First-principles data

| Compound | Space group | System | Functional | Remark | Result |
|---|---|---|---|---|---|
| Ag3Au2Cu2 | #65 | (110) surface, 12.0 Å film | DFT-HSE06 | - | density of states within about 0.2 eV of the Fermi level 0.225 states/eV per atom |
| F6KRh | #166 | (11-20) surface, 3.8 Å film | BLYP | - | density of states within about 0.2 eV of the Fermi level 0.900 states/eV per atom; spin polarisation near the Fermi level -99.99 %; largest spin moment on one atom 1.128 μB |
| AlN2W | #156 | - | DFT-HSE06 | - | density of states within about 0.2 eV of the Fermi level 0.168 states/eV per atom |
| InIr2W | #123 | (110) surface, 4.0 Å film | r2SCAN+SOC | - | density of states within about 0.2 eV of the Fermi level 0.848 states/eV per atom |
| GeSb2Te4 | R-3m | (10-11) surface, 11.0 Å film | DFT-PBEsol | - | density of states within about 0.2 eV of the Fermi level 0.260 states/eV per atom |
| NiPTa4 | #124 | (101) surface, 7.6 Å film | DFT (LDA) | - | density of states within about 0.2 eV of the Fermi level 0.948 states/eV per atom |
| In2Te3 | #167 | - | DFT-PBEsol | - | density of states within about 0.2 eV of the Fermi level 0.119 states/eV per atom |
| Co2MgNb | #225 | - | rVV10+SOC | - | density of states within about 0.2 eV of the Fermi level 0.548 states/eV per atom; largest spin moment on one atom 0.632 μB; largest orbital moment on one atom, in size 0.020 μB |
| Mn2Pt5Zn | - | (100) film, about 8 Å thick ({110} on the underlying cubic axes), with Cr for the outermost Mn | DFT-HSE06 | - | density of states within about 0.2 eV of the Fermi level 0.382 states/eV per atom; spin polarisation near the Fermi level -5.96 %; largest spin moment on one atom 4.325 μB |
| Pd4PtRh | #12 | (001) surface, 8.4 Å film | DFT-PBEsol | - | density of states within about 0.2 eV of the Fermi level 2.266 states/eV per atom |
| Ti6Ga2C | Fm-3m | (111) surface, 4.7 Å film | PBEsol+SOC | - | density of states within about 0.2 eV of the Fermi level 1.074 states/eV per atom; largest spin moment on one atom 0.642 μB; largest orbital moment on one atom, in size 0.011 μB |
| PdPt4Ti5 | #123 | (110) surface, 7.9 Å film | vdW-DF2 | - | density of states within about 0.2 eV of the Fermi level 1.250 states/eV per atom |
| C2N2Nb3Ti | #139 | (100) surface, 4.4 Å film | DFT-PBEsol | - | density of states within about 0.2 eV of the Fermi level 0.603 states/eV per atom |
| Au2Ca2La | #127 | - | TM | doubtful | density of states within about 0.2 eV of the Fermi level 0.699 states/eV per atom |
| Pt3Sc2Sn | #164 | (10-10) surface, 4.0 Å film | r2SCAN+SOC | doubtful | density of states within about 0.2 eV of the Fermi level 0.587 states/eV per atom |
| Hf3VS4Se4 | Pm | sheet, 2 layers | r2SCAN+D3(BJ) | doubtful | density of states within about 0.2 eV of the Fermi level 0.177 states/eV per atom |